Computed values

TlSe-type In₀.₅Ga₀.₅Te, under an applied pressure of 1 GPa by DFT-r2SCAN -> volume 29.7 Å³/atom
monoclinic Cu₂HgGeTe₂SSe (space group Cm) by DFT (LDA) -> volume 23.6 Å³/atom
orthorhombic InAl₂B₂N₅ (space group Imm2), uniaxial [001] strain of +1.5% by SOGGA11 -> volume 9.1 Å³/atom
Sn4S2Se5Te (space group P3m1) by optB88-vdW -> volume 27.5 Å³/atom
tetragonal Rb₂NaZrOF₅ (space group I4mm) by sX-LDA -> volume 15.3 Å³/atom
cubic MgZrIrIn (space group F4̄3m) by DFT-PBEsol -> volume 17.6 Å³/atom
orthorhombic ordered Sr₀.₇₅Ca₀.₂₅O (space group Cmmm) by MACE-MPA-0+D3(BJ) (machine-learned potential) -> volume 16.3 Å³/atom
hexagonal LiBa₂AgP₂ (space group P6̄m2) by DFT (LDA) -> volume 24.3 Å³/atom